First-principles data

## aluminum nitride, N–H defect pair (Nᵢ–Hᵢ), minimum-energy configuration at every charge state
HSE06 results
remark: not checked against measurements
E_f(strained) − E_f(unstrained) for q = -2 at EF = E_VBM, hydrostatic ΔV/V0 = -1.5%: 257 meV
E_f(strained) − E_f(unstrained) for q = -2 at EF = E_VBM, hydrostatic ΔV/V0 = +1.5%: -255 meV
formation enthalpy change of the defect in charge state -2 with -2% equibiaxial strain in the (001) plane, Fermi energy at the valence-band edge: 886 meV
formation enthalpy change of the defect in charge state -2 with +2% equibiaxial strain in the (001) plane, Fermi energy at the valence-band edge: -921 meV
change in defect formation energy at -1% strain under uniaxial stress along [100] for charge state -2, most favorable orientation, Fermi level at the VBM: 167 meV
change in defect formation energy at +1% strain under uniaxial stress along [100] for charge state -2, most favorable orientation, Fermi level at the VBM: -170 meV